DFT results

Ti2SiGe in Pmmm, no. 47 was studied in PET-OMAD-S (machine-learned potential), where its shear modulus (Hill average) equals 37.61 GPa and its Young's modulus (Hill average) equals 102.7 GPa.
A sheet of SnPt2S2Te3Se (+1.2% uniaxial strain along a shortest lattice vector) was studied in r2SCAN+rVV10 (remark: doubtful), where its ionization potential equals 5.59 eV.